Calculated properties

1. gas-phase ligand-exchange intermediate (reactants Ga(C₂H₅)₃ + Ga(CH₃)₃, products Ga(C₂H₅)₂(CH₃) + Ga(C₂H₅)(CH₃)₂), singlet spin state, has both the bonds the reaction breaks and those it forms, lies off the path: r²SCAN-D4//ωB97X-D3(BJ) (remark: not checked against measurements) ΔH(298 K) relative to separated reactants -32.9 kJ/mol
2. α-quartz SiO₂(0001) with 9.7 geminal silanols per nm², F-substituted at 9.7 OH sites per nm², one impact of a neutral 50 eV Ar atom, normal incidence, aimed 0.1 Å from the highest Si atom, on a line passing 0.91 Å from an F 1.3 Å above the top and 0.10 Å from an Si at the top, slab at 0 K, depths below the host's highest atom, negative above it: r²SCAN molecular dynamics (remark: one trajectory, not a mean) distance between the projectile and the closest atom at time 25.9 fs 1.55 Å, distance between the projectile and the closest atom at time 38 fs 2.16 Å, distance between the projectile and the closest atom at time 66.5 fs 1.99 Å, distance between the projectile and the closest atom at time 137.9 fs 2.96 Å, distance between the projectile and the closest atom at time 200.6 fs 3.33 Å, distance between the projectile and the closest atom at time 264.7 fs 3.55 Å
3. hafnium-doped Ga₂O₃ in the α (R-3c) phase (Hf on 3.12% of Ga sites, 1.3×10²¹ Hf atoms per cm³), periodically doped with neutral impurities, r2SCAN cell parameters from before doping, excluding SOC: LAK on r²SCAN geometries (remark: the same calculation in HSE06 missed its lab check) Fermi level position above the VBM 5.168 eV, optical effective mass of the conduction electrons 0.449 mₑ, unscreened free-carrier plasma energy 2.00 eV
4. Ni₃Si (Pm3̄m, No. 221), iodine trapped by the nickel vacancy, 11 Ni and 1 Si around I, with one Si hop giving V_Si + Si_Ni: r2SCAN I Bader charge -0.02 e, volume of the I atom's Bader basin 16.6 Å3
5. a free-standing (010) film of 2 cation layers cut from polar orthorhombic (Pca21) ZrO2, polar axis c, bare: PBEsol on r²SCAN+rVV10 geometries (remark: not checked against measurements; it may have no barrier to the lower form; only metastable) surface formation energy (mean of both faces) 1.55 J m⁻², ΔE vs. bulk monoclinic (P21/c) 1351.2 meV per cation
6. amorphous Ga-Zn oxide (Ga:Zn = 2:1), Ga atom (bonded to 4 O; 2.60 Å from the defect) at interstitial H (charge -1; as a hydroxyl; nearest metals Zn at 2.4 Å, Ga at 2.4 Å, Ga at 2.4 Å, Zn at 2.5 Å and Ga at 2.6 Å): r2SCAN (remark: not checked against measurements; a learned potential made the glass; metals trap two of the electrons; includes a lasting rearrangement of the glass; without the cell's charged background, about 0.2 eV higher per unit of positive charge; with the core hole its sign may differ) initial-state gallium 1s core-electron binding energy minus its mean value in the film without defects -0.40 eV, defect-induced initial-state shift in the Ga 1s binding energy of the same atom -0.07 eV
7. SiH₂Cl₂* dissociation into SiH₂Cl* and Cl* on Si-terminated TaSi₂(101̄2) with 7.9 preadsorbed Br atoms per nm², A = 1.53 nm²: r²SCAN+rVV10//rev-vdW-DF2 (remark: the same calculation in rev-vdW-DF2 missed its lab check on clean surfaces' barriers; the surface itself rearranges; the layer rearranges into a lower form than its reference; the layer rearranges into a higher form than its reference, and a lower one may exist; an adsorbed state may be short-lived; the layer has a lower arrangement that the search missed; may include a further rebuilding of the surface; only an estimate, as no saddle converged) reverse activation barrier from the separately adsorbed products 1.70 eV
8. Ni adatom on freestanding monolayer 1T-SnS₂: r²SCAN+rVV10 (remark: at one charge the adatom has sunk in, nearly as a split interstitial; such values missed their lab check) (+2/+1) charge transition level above the VBM -0.48 eV, (+2/+1) charge transition level below the CBM 2.43 eV, vacuum-referenced (+2/+1) charge transition level -7.59 eV
9. gaseous TaEt, name: ethyltantalum: G0W0@ωB97X-D3(BJ)//ωB97X-D3(BJ) (remark: not checked against measurements) IE of occupied level 1, numbered from the top with degenerate levels merged 6.4 eV, IE of occupied level 2, numbered from the top with degenerate levels merged 7.0 eV, IE of occupied level 3, numbered from the top with degenerate levels merged 7.5 eV, IE of occupied level 4, numbered from the top with degenerate levels merged 9.9 eV, IE of occupied level 5, numbered from the top with degenerate levels merged 12.7 eV, IE of occupied level 6, numbered from the top with degenerate levels merged 13.1 eV
10. pristine (001) facet of m-HfO₂, surface Hf atom (bonded to 5 O, and to Cl of the adsorbate; 0.6 Å below the adsorbate-free surface's top heavy atom) beside intact adsorbed HfCl4, surface coverage 0.95 nm⁻²: r²SCAN+rVV10 (remark: the surface is metastable, as it has a lower form; partly dissociated, with a bond stretched by over 18%; a bond of the surface opens) d_min(Hf–O) 1.95 Å, maximum Hf–O bond length 2.47 Å, Hf–Cl bond length to the adsorbate 2.57 Å
11. bixbyite (Ia-3) In₂O₃ with a hydroxylated (111) face carrying bridging OH at an areal density of 3.4 nm⁻², adsorbed product of the step O-H* + Ti(NMe2)4 → O-Ti(NMe2)3* + HNMe2, surface coverage 0.56 nm⁻²: r²SCAN on r²SCAN+rVV10 geometries (remark: the product may have lower forms) adsorbate-induced VL shift vs. the surface before adsorption -0.30 eV
12. C₃H₂O₄²⁻ binding step [Ru(C₃H₂O₄)₂(H₂O)₂]⁻ + C₃H₂O₄²⁻ ⇌ [Ru(C₃H₂O₄)₃]³⁻ + 2 H₂O in water, ligand, in any protonation state: malonate: ωB97M-V/C-PCM//B3LYP-D4 with no outer waters (remark: the same calculation in ωB97M-V/SMD missed its lab check) log₁₀ K_bind (25 °C) 18.2
13. Ru on Se's site in free-standing monolayer 2H-MoSe2: r²SCAN+rVV10 stable charge state at midgap Fermi level 0.00 e
14. NiCp(NO) adsorbed on Al-terminated NiAl(100): rev-vdW-DF2 (remark: an adsorbate's ring lies on the surface, and has nearly left its metal) shortest Ni-Al distance (adsorbate Ni, surface Al) 2.25 Å, shortest C-Al distance (adsorbate C, surface Al) 2.07 Å, shortest N-Al distance (adsorbate N, surface Al) 1.91 Å, shortest O-Al distance (adsorbate O, surface Al) 1.84 Å, maximum C-C bond length within the adsorbate 1.57 Å, length of the Ni–C bond in the adsorbed state 2.17 Å
15. β-Ga₂O₃ (C2/m, No. 12), C at the O position neighboring Zn at the Ga position, +3 charge state, on the oxygen site coordinated by 3 Ga at 1.84 to 1.94 Å and the gallium site coordinated by 4 O at 1.84 to 1.87 Å: r2SCAN Bader effective charge of an individual O atom at a distance of 1.7 Å from the defect center -1.28 e, Bader effective charge of an individual O atom at a distance of 1.8 Å from the defect center -1.29 e, Bader effective charge of an individual Ga atom at a distance of 2.0 Å from the defect center 1.35 e, Bader effective charge of an individual O atom at a distance of 2.5 Å from the defect center -1.27 e, Bader effective charge of an individual O atom at a distance of 2.9 Å from the defect center -1.28 e, Bader effective charge of an individual O atom at a distance of 3.0 Å from the defect center -1.30 e
16. gas-phase reaction of RuH₂(PF₃)₃ with SiH₂Cl₂ giving the oxidative-addition product RuH₂(SiH₂Cl)Cl(PF₃)₃: transition-state theory with Eckart tunneling on ωB97M-V//ωB97X-D3(BJ) (remark: this method missed its lab check on rates; overstated, as the saddle lies below the reactants; may be far slower at low pressure) log10(k∞/cm³ molecule⁻¹ s⁻¹) at 100 °C -12.9, log10(k∞/cm³ molecule⁻¹ s⁻¹) at 200 °C -13.6, log10(k∞/cm³ molecule⁻¹ s⁻¹) at 300 °C -14.1, log10(k∞/cm³ molecule⁻¹ s⁻¹) at 400 °C -14.4
17. GeF₃-NH₂ + H2O reaction (aq, Ge–N cleavage, cluster model of oxidized Ge nitride surface), pure water, 3 explicit water molecules added, via the associative pathway: r²SCAN-D4/SMD//B3LYP-D4 (remark: this method missed its lab check; the change with temperature is unreliable) log10 of the pseudo-first-order Eyring rate constant per bond in s⁻¹ at 80 °C in pure water 1.5, log10 of the pseudo-first-order Eyring rate constant per bond in s⁻¹ at 160 °C in pure water 3.6
18. rutile TiO₂ with 1 Ti replaced by B and 1 by Ta in a supercell of 16 formula units, energetically preferred among sampled configurations, mechanically free, P1 structure: HSE06 on r²SCAN+rVV10 geometries (remark: not checked against measurements; the rutile cell can't hold a distortion that may lower it) calculated E_gap 3.54 eV
19. In at the Σ19 (116)[11̄0] STGB in bcc Mo, one impurity atom per 0.61 nm²: RPBE (remark: only its sign in r2SCAN was checked against measurements) Rice-Wang strengthening energy per solute atom (positive = strengthening, negative = embrittling), solute in its most stable site on either fracture surface -1.47 eV
20. H₂SO₄-assisted hydrolysis of the Si–N bond in the silicon nitride cluster model SiF₃-NHSiH₃ in aqueous solution, extra explicit H2O: 3, etchant: 1 mol/L, preassociated, mechanism: associative: PBE0-D3(BJ)/SMD//B3LYP-D4 (remark: this method missed its lab check; rough, as its top isn't a saddle; ωB97M-V's Si-N barriers are far below those from measured etch rates) Gibbs free energy barrier at 25 °C (largest rise from the reactants or any preceding minimum, including off-path minima) 38.7 kJ/mol, per-bond log10 TST rate (rate in s⁻¹) for 1 M preassociated etchant at T = 25 °C 6.0
21. a-InZnO (In:Zn = 5:1), O atom (bonded to 4 In; 2.96 Å from the defect) at an O vacancy (charge 0; the missing O was bonded to 3 In; nearest metals In at 1.7 Å, In at 1.8 Å, In at 2.1 Å, In at 3.5 Å and In at 3.8 Å): r2SCAN (remark: not checked against measurements; a learned potential made the glass; it may ionize in a larger cell; with the core hole its sign may differ) initial-state oxygen 1s core-electron binding energy minus its mean value in the film without defects 0.16 eV, defect-induced initial-state shift in the O 1s binding energy of the same atom 0.07 eV
22. TiSi₂ (Cmcm, No. 63), isolated 1.82 nm thick (110) slab, 32 atomic layers, symmetric Si termination, as-cut d12 = 0.40 Å to the subsurface Si layer, T = 300 K, I ∥ [001]: PBEsol on rescaled r²SCAN geometries (remark: not checked against measurements) ballistic conductance per unit width 6.27 G₀/nm, ballistic Landauer conductance per cross-sectional area G/A 0.268 ×10¹⁵ S/m², (G_bal/A)/(G_bal/A)_bulk 0.700, conductivity relative to bulk at the same constant relaxation time 0.392
23. a 5-layer stack of BN in Ab Ba Ab Ba Ab stacking, sites lettered from the bottom, anions in capitals: rev-vdW-DF2 (remark: not checked against measurements; this method probably binds layers somewhat too strongly) areal binding energy per interlayer interface 21.18 meV/Å²
24. Si-H bond oxidation by HO₂⁻ in water (Si cluster model SiH(SiH₃)F-H), 3 additional explicit water molecules, 1 M etchant, stepwise oxidation: DLPNO-CCSD(T)/CBS//B3LYP-D4 plus ωB97M-V/SMD solvation (remark: this method missed its lab check; no saddle was found, so a constrained structure stands in for it) G(TS1) − G(separated reactants) for Si–O formation at 25 °C 24.3 kJ/mol
25. TiO₂(001) (anatase, hydroxylated, terminal OH at 4.7 nm⁻²), surface O atom (bonded to H and Ti, and to Ti of the adsorbate; donating an H bond to O; 0.3 Å below the adsorbate-free surface's top heavy atom) beside the adsorbed product of the step O-TiF3* + H2O → O-TiF2(OH)* + HF (earlier: TiF4 binds at O-H and loses F as HF), surface coverage 0.78 nm⁻²: PBEsol ΔSCF on r²SCAN+rVV10 geometries (remark: its lab check passed, but had no case like this; the real surface's full reconstruction is left out; the product may have lower forms) O 1s core-level binding energy (CLBE, from the surface's pre-adsorption vacuum level, aligned to one measured peak) 536.58 eV, O 1s BE shift from the substrate signal 0.90 eV
26. pristine Ru(0001) slab, band of the rock of CH3 bonded to N (mixed with the antisymmetric N-C stretch of CH3 bonded to N; the 2nd highest in wavenumber of 3 such; 6 modes per cell) at the reacting site after the step Ti(NMe2)4 → Ti(NMe2)3* + NMe2*, simulation cell of 1.0 nm²: PBEsol (remark: not checked against measurements; the product may have lower forms) IIR per cell (E ⊥ surface) 2.2 km/mol
27. zinc-blende CdTe, P at the Te position neighboring P at the Te position, charge +1, C2v symmetry, local vibrational mode: the 2nd highest of 5, shared by the defect's P and P: PBEsol at r²SCAN's lattice ω_harm (64-site cell, 1 k-point) 299 cm⁻¹
28. shorted metal-ferroelectric-metal structure of Pca2_1 ZrO₂(001) with N-terminated ZrN(111) as top and bottom electrodes, 8 cation planes thick, rock-salt ZrN strained to fit the film, single domain, polarization counted from cubic fluorite: r²SCAN+rVV10 (remark: this method missed its lab check; the electrode is strained by up to 6.2%; an electrode reconstructed; an interface reacted; includes any change in the interface's bonding) ΔΦB for electrons (P away from electrode − P toward electrode) 0.68 eV, effective screening length λ 0.068 Å
29. the gas-phase silylation MoO2I2 + SiH2Cl2 → MoO2(SiHCl2)I + HI: PBE0-D3(BJ)//ωB97X-D3(BJ) (remark: not checked against measurements; a species has a lower, rearranged form) heat of reaction ΔH at 298 K 113.3 kJ/mol
30. amorphous multicomponent oxide with In, Ga and Zn cations in a mole ratio of 1:2:1, O atom (bonded to 1 In and 2 Ga; 2.89 Å from the defect) at an O vacancy holding one H (charge -1; as H on metal; the missing O was bonded to 2 In and 1 Ga; nearest metals Zn at 1.6 Å, Ga at 1.7 Å, In at 2.3 Å, In at 2.5 Å and In at 3.7 Å): r2SCAN (remark: not checked against measurements; a learned potential made the glass; metals trap two of the electrons, and in HSE06 such forms are almost never as stable as charge +1; without the cell's charged background, about 0.2 eV higher per unit of positive charge; with the core hole its sign may differ) initial-state oxygen 1s core-electron binding energy minus its mean value in the film without defects -0.22 eV, defect-induced initial-state shift in the O 1s binding energy of the same atom -0.01 eV
31. cubic BN (F-43m) doped with O on 1.56% of the N sites (1.3×10²¹ cm⁻³), periodically doped with neutral impurities, r2SCAN cell parameters from before doping, excluding SOC: HSE06 on r²SCAN geometries (remark: this method missed its lab check; the mass is rough, as the band is strongly mixed) optical effective mass of the conduction electrons 0.412 mₑ, unscreened free-carrier plasma energy 2.11 eV
32. an interstitial O2 molecule in amorphous In-Zn oxide (In:Zn = 2:1), at a site beside a void where it rests at charge 0 as a triplet O2 molecule, with O bonded to Zn at 2.45 Å, and O bonded to In at 2.59 Å, Fermi level at the conduction band minimum, against O2 gas: DD-PBE0 (remark: a learned potential made the glass; not checked against measurements, and a related check on crystals missed; without dispersion; one site in one model) E_f (q = -2) 0.60 eV